Calculations on an extra Cd atom in amorphous fluorosilicate glass (SiOF) with 7% F (charge state q = 0, lowest-energy site per supercell, averaged over supercells) with r2SCAN+rVV10 on r2SCAN geometries (remark: not checked against measurements; the glass is a bond-switching model) yield a solution energy with respect to elemental bulk Cd of 0.96 eV and a solution energy referenced to the isolated Cd atom of -0.37 eV.
With r2SCAN+rVV10, we obtain for one Kr atom in a-Al₂O₃ (most favorable site in one cell, center to nearest glass atom 2.48 Å before insertion, shortest contact after insertion 2.71 Å for Kr–O) (remark: not checked against measurements; a learned potential made the glass) a solution energy (relative to the free gas, negative if bound) of 1.19 eV and a zero-point vibrational energy (ZPVE) correction to the solution energy of 0.02 eV.
Calculations on an extra Mg atom in porous organosilicate glass (SiCOH) with two methyl groups to three Si (charge +2, Fermi level at mid-gap, mean over cells' lowest sites) with DD-PBE0 on r2SCAN geometries (remark: not checked against measurements; the glass is a bond-switching model) yield a solution energy referenced to the isolated Mg atom of -2.39 eV.
With optB86b-vdW on r2SCAN geometries, we obtain for Ge substituting for Ta (Ge_Ta) in TaSi₂ (tantalum disilicide) (P6₂22) (Δμi ≤ 0 and vacancy E_f ≥ 0 as the only bounds on the rich limits, no limits from other compounds) (remark: not checked against measurements) a solution energy of Ge under Ta-rich conditions, relative to bulk Ge of 4.57 eV and a solution energy of Ge under Si-rich conditions, relative to bulk Ge of 3.21 eV.
With r2SCAN+rVV10 on rescaled r2SCAN geometries, we obtain for F trapped at a vacancy of Si in Ni3Si (Pm-3m) (F next to 12 Ni, including the vacancy's formation, F taken from F2 gas, removed Si referred to the pure element) (remark: not checked against measurements; it has a very soft mode at the vacancy, so its vibrations are rough) an impurity solution energy after r2SCAN zero-point correction of 2.53 eV.
Calculations on one HCl molecule in carbon-bridged OSG (SiCOH) with bridging CH₂:O = 1:3 (model Si₃₂C₁₆O₄₈H₃₂) (most favorable site in one cell, center to nearest glass atom 2.56 Å before insertion, shortest contact after insertion 1.74 Å for H–O) with r2SCAN on r2SCAN+rVV10 geometries (remark: not checked against measurements; the glass is a bond-switching model) yield a solution energy (relative to the free gas, negative if bound) of -0.24 eV.
Calculations on Cl trapped at a vacancy of Ta in Ta2N (P-31m) (Cl next to 5 Ta and 4 N, including the vacancy's formation, Cl taken from Cl2 gas, removed Ta referred to the pure element) with r2SCAN+rVV10 on rescaled r2SCAN geometries (remark: not checked against measurements) yield a solution energy without ZPE correction of 2.92 eV and an impurity solution energy after r2SCAN zero-point correction of 2.95 eV.
With DFT (r2SCAN), we obtain for the O–vacancy complex in Nb (columbium) (Im3̄m) (relative to the vacancy-free host, O adjacent to 5 Nb, H₂O as O source and H₂ as by-product) (remark: not checked against measurements) a solution energy without ZPE correction of 0.25 eV and a solution energy E_sol including zero-point energy of 0.02 eV.
Calculations on an extra In atom in amorphous SiO2 of ordinary density, built by bond switching (charge +2, Fermi level at mid-gap, mean over cells' lowest sites) with PBEsol on r2SCAN geometries (remark: not checked against measurements; the glass is a bond-switching model) yield a solution energy with respect to elemental bulk In of 3.83 eV and a solution energy referenced to the isolated In atom of 1.11 eV.
With PBEsol on rescaled r2SCAN geometries, we obtain for the bound I–vacancy pair, with the vacancy on the N site, in TiN (titanium(III) nitride) (Fm3̄m) (I with 6 Ti and 12 N neighbors, incl. vacancy formation, μ_I from HI with H₂ released, μ_N from pure N) (remark: not checked against measurements; the small cell strains the trapped impurity, raising its energy) a solution energy without ZPE correction of 10.89 eV and an impurity solution energy after r2SCAN zero-point correction of 10.92 eV.
Calculations on Mo_i in Si-rich a-SiN:H with 13 at.% H (charge state q = 0, lowest-energy site per supercell, averaged over supercells) with DFT (r2SCAN) (remark: not checked against measurements; the glass is a bond-switching model) yield a solution energy with respect to elemental bulk Mo of 2.04 eV and a solution energy referenced to the isolated Mo atom of -3.58 eV.
Calculations on Mg substituting for Ni (Mg_Ni) in NiSi (nickel monosilicide) (Pnma) (Δμi ≤ 0 and vacancy E_f ≥ 0 as the only bounds on the rich limits, no limits from other compounds) with optB86b-vdW on r2SCAN geometries (remark: not checked against measurements) yield a solution energy of Mg under Ni-rich conditions, relative to bulk Mg of 2.64 eV and a solution energy of Mg under Si-rich conditions, relative to bulk Mg of 1.66 eV.
Calculations on Sb_i in a-SiN:H ([H] = 20 at.%) (q = -1, EF = Eg/2 above the VBM, average of the lowest-energy sites of all cells) with r2SCAN+rVV10 on r2SCAN geometries (remark: not checked against measurements; the glass is a bond-switching model; the guest binds to a flaw of the glass in some cells) yield a solution energy with respect to elemental bulk Sb of 1.55 eV and a solution energy referenced to the isolated Sb atom of -1.24 eV.
With DFT (r2SCAN), we obtain for Ru substituting for B (Ru_B) in HfB₂ (hafnium diboride) (P6/mmm) (remark: not checked against measurements; may not be converged with the cell's size) an E_sol(Ru), μ_Ru = E_bulk(Ru), μ_B = E_bulk(B) of 6.09 eV.
Calculations on Al substituting for Si (Al_Si) in CoSi₂ (cobalt disilicide) (Fm3̄m) with optB86b-vdW on r2SCAN geometries (remark: not checked against measurements) yield an E_sol(Al), μ_Al = E_bulk(Al), μ_Si = E_bulk(Si) of 0.10 eV.
Calculations on Si_i in amorphous Ta₇₅Si₂₅ (geometry-optimized from the largest cavities, site average) with RPBE on r2SCAN geometries (remark: not checked against measurements; a learned potential made the glass) yield a solution energy with respect to elemental bulk Si of 0.04 eV.
Calculations on an extra Ru atom in amorphous Al3O3N (charge 0, mean over cells' lowest sites) with DFT (r2SCAN) (remark: not checked against measurements; a learned potential made the glass) yield a solution energy with respect to elemental bulk Ru of 4.22 eV and a solution energy referenced to the isolated Ru atom of -2.05 eV.
With RPBE, we obtain for the H–vacancy complex in Co (cobalt metal) (Fm3̄m) (FM state, H 5-fold coordinated to Co, vacancy formation energy included, H chemical potential from H₂(g)) (remark: not checked against measurements) a solution energy without ZPE correction of 1.77 eV and a solution energy E_sol including zero-point energy of 1.77 eV.
With r2SCAN+rVV10 on r2SCAN geometries, we obtain for Mo_i in amorphous Si₂N₂O (q = +1, EF = Eg/2 above the VBM, average of the lowest-energy sites of all cells) (remark: not checked against measurements; a learned potential made the glass; the guest binds to a flaw of the glass in some cells; the glass settled further in some cells) a solution energy with respect to elemental bulk Mo of 2.93 eV and a solution energy referenced to the isolated Mo atom of -3.06 eV.
With DD-PBE0 on r2SCAN geometries, we obtain for an extra zinc atom in a bond-switched, ordinary-density glassy SiO₂ model (charge state q = 0, lowest-energy site per supercell, averaged over supercells) (remark: not checked against measurements; the glass is a bond-switching model) a solution energy referenced to the isolated Zn atom of 0.12 eV.
With HSE06 on r2SCAN geometries, we obtain for Al_i in amorphous MgSiO₃ (q = +1, EF = Eg/2 above the VBM, average of the lowest-energy sites of all cells) (remark: not checked against measurements; a learned potential made the glass) a solution energy referenced to the isolated Al atom of -4.53 eV.
With optB86b-vdW on r2SCAN geometries, we obtain for Ru substituting for N (Ru_N) in TaN (tantalum(III) nitride) (P6̄m2) (remark: not checked against measurements; may not be converged with the cell's size) a dissolution energy of Ru with bulk Ru and N₂ as reference states of 10.87 eV.
Calculations on Ag substituting for Nb (Ag_Nb) in Nb₂N (niobium subnitride) (P3̄1m) (Δμi ≤ 0 and vacancy E_f ≥ 0 as the only bounds on the rich limits, no limits from other compounds) with optB86b-vdW on r2SCAN geometries (remark: not checked against measurements) yield a solution energy of Ag under Nb-rich conditions, relative to bulk Ag of 3.26 eV and a solution energy of Ag under N-rich conditions, relative to bulk Ag of 1.68 eV.
With DFT (r2SCAN), we obtain for the bound F–vacancy pair, with the vacancy on the Rh site, in RhAl (rhodium aluminide) (Pm3̄m) (F coordinated by 2 Al, vacancy formation energy included, F from HF releasing H₂, removed Rh referenced to elemental Rh) (remark: not checked against measurements) a solution energy without ZPE correction of 2.90 eV and a solution energy E_sol including zero-point energy of 2.82 eV.
With DFT (r2SCAN), we obtain for interstitial F (Fᵢ) in Mo₃Al (Pm3̄n) (most stable position, F coordination: 1 Al + 3 Mo, F precursor: HF, by-product: H₂) (remark: not checked against measurements) a solution energy without ZPE correction of 3.89 eV and a solution energy E_sol including zero-point energy of 3.86 eV.
With PBEsol on r2SCAN geometries, we obtain for an extra Ru atom in amorphous SiBCN with 8% H (charge +1, Fermi level at mid-gap, mean over cells' lowest sites) (remark: not checked against measurements; the glass is a bond-switching model; the guest binds to a flaw of the glass in some cells; charge or spin leaves the guest in some cells; the glass settled further in some cells) a solution energy with respect to elemental bulk Ru of 1.46 eV and a solution energy referenced to the isolated Ru atom of -6.31 eV.
With rev-vdW-DF2 on r2SCAN+rVV10 geometries, we obtain for one Kr atom in amorphous hydrogenated silicon carbonitride (a-SiCN:H) containing 39 at.% hydrogen (Si₃₆N₂₂C₂₈H₅₄ model) (most favorable site in one cell, center to nearest glass atom 2.17 Å before insertion, shortest contact after insertion 2.80 Å for Kr–H) (remark: not checked against measurements; the glass is a bond-switching model) a solution energy (relative to the free gas, negative if bound) of -0.11 eV.
Calculations on W substituting for Mo (W_Mo) in Mo₂N (dimolybdenum nitride) (I4₁/amd) (Δμi ≤ 0 and vacancy E_f ≥ 0 as the only bounds on the rich limits, no limits from other compounds) with PBEsol on r2SCAN geometries (remark: not checked against measurements; the host's order may not be its lowest; the perfect host can distort, which makes this less sure; may not be converged with the cell's size) yield a solution energy of W under Mo-rich conditions, relative to bulk W of -0.37 eV and a solution energy of W under N-rich conditions, relative to bulk W of -0.67 eV.
With RPBE on r2SCAN geometries, we obtain for interstitial Mo in TiSi2 (Fddd) (remark: not checked against measurements; it pushes an atom of Ti off its site) a Mo defect formation energy (reference: elemental bulk Mo) of 2.68 eV.
Calculations on Li_i in amorphous Si₂N₂O (q = +1, EF = Eg/2 above the VBM, average of the lowest-energy sites of all cells) with DFT (r2SCAN) (remark: not checked against measurements; a learned potential made the glass; the guest binds to a flaw of the glass in some cells) yield a solution energy with respect to elemental bulk Li of -1.48 eV and a solution energy referenced to the isolated Li atom of -3.06 eV.
With DFT (r2SCAN), we obtain for the bound F–vacancy pair, with the vacancy on the Al site, in ScAl (Pm3̄m) (F neighboring 1 Al and 4 Sc, vacancy creation included, reference states: F₂(g) for added F, elemental aluminum for removed Al) (remark: not checked against measurements) a solution energy without ZPE correction of -3.05 eV and a solution energy E_sol including zero-point energy of -3.04 eV.
Calculations on Li substituting for Mo (Li_Mo) in MoSi₂ (moly disilicide) (I4/mmm) (Δμi ≤ 0 and vacancy E_f ≥ 0 as the only bounds on the rich limits, no limits from other compounds) with RPBE on r2SCAN geometries (remark: not checked against measurements; may not be converged with the cell's size) yield a solution energy of Li under Mo-rich conditions, relative to bulk Li of 2.59 eV and a solution energy of Li under Si-rich conditions, relative to bulk Li of 1.21 eV.